antifluorite Ir₂P(100)/orthorhombic SrRuO₃(010) by r2SCAN+rVV10 => interfacial work of separation 3.21 J/m², minimum distance across the interface d_min 2.05 angstrom, V_CPD 0.398 eV